{"formula": "OTi2Zn", "sg": "Cmcm", "xc": "DFT (r2SCAN)", "Ti 3d partial density of states at the Fermi level per eV per Ti atom": 0.86, "Zn 3d partial density of states at the Fermi level per eV per Zn atom": 0.021, "O 2p partial density of states at the Fermi level per eV per O atom": 0.063}
{"formula": "CuGeTa4", "sg": "P4/mcc", "xc": "DFT (r2SCAN)", "Ta 5d partial density of states at the Fermi level per eV per Ta atom": 0.97, "Cu 3d partial density of states at the Fermi level per eV per Cu atom": 0.27, "Ge 4s partial density of states at the Fermi level per eV per Ge atom": 0.019, "Ge 4p partial density of states at the Fermi level per eV per Ge atom": 0.075}
{"formula": "Ca3SnZn2", "sg": "Cmmm", "xc": "DFT (r2SCAN)", "Ca 3d partial density of states at the Fermi level per eV per Ca atom": 0.53, "Zn 3d partial density of states at the Fermi level per eV per Zn atom": 0.005, "Sn 5s partial density of states at the Fermi level per eV per Sn atom": 0.029, "Sn 5p partial density of states at the Fermi level per eV per Sn atom": 0.39}
{"formula": "CuInTi3", "sg": "C2/m", "xc": "DFT (r2SCAN)", "Ti 3d partial density of states at the Fermi level per eV per Ti atom": 0.68, "Cu 3d partial density of states at the Fermi level per eV per Cu atom": 0.090, "In 5s partial density of states at the Fermi level per eV per In atom": 0.011, "In 5p partial density of states at the Fermi level per eV per In atom": 0.18}
{"formula": "O6PdRbTe", "sg": "P312", "xc": "DFT (r2SCAN)", "Pd 4d partial density of states at the Fermi level per eV per Pd atom": 0.64, "Te 5s partial density of states at the Fermi level per eV per Te atom": 0.004, "Te 5p partial density of states at the Fermi level per eV per Te atom": 0.016, "O 2p partial density of states at the Fermi level per eV per O atom": 0.33}
{"formula": "Ag6CuMg5", "sg": "Immm", "xc": "DFT (r2SCAN)", "Cu 3d partial density of states at the Fermi level per eV per Cu atom": 0.079, "Ag 4d partial density of states at the Fermi level per eV per Ag atom": 0.029}
{"formula": "V2MnFe", "sg": "Fm-3m", "xc": "DFT (r2SCAN)", "V 3d partial density of states at the Fermi level per eV per V atom": 0.41, "Mn 3d partial density of states at the Fermi level per eV per Mn atom": 0.22, "Fe 3d partial density of states at the Fermi level per eV per Fe atom": 0.17}
{"formula": "Au2Ba5N2", "sg": "C2/m", "xc": "r2SCAN+rVV10", "Ba 5d partial density of states at the Fermi level per eV per Ba atom": 0.24, "Au 5d partial density of states at the Fermi level per eV per Au atom": 0.016, "N 2p partial density of states at the Fermi level per eV per N atom": 0.14}